Computed values

dried non-crystalline SiO2 featuring exposed, strained Si sites and free OH groups at an areal density of 1.4 nm⁻², reaction Ru(tmm)(CO)3 → Ru(tmm)(CO)2* + CO (Ru(tmm)(CO)3 = tricarbonyl(trimethylenemethane)ruthenium) at a full inhibitor layer of (dimethylamino)trimethylsilane (bound by SiMe3(NMe2) → SiC3H9* + C2H6N*; 0.7 per nm²), 1.45 nm² cell | r2SCAN+rVV10 (remark: one patch of a glass that a learned potential made; the slab has a lower form) | partial charge of the reacting O atom at the transition state from Bader analysis -1.45 e | partial charge of the reacting Ru atom at the transition state from Bader analysis 0.88 e | partial charge of the reacting C atom at the transition state from Bader analysis 1.10 e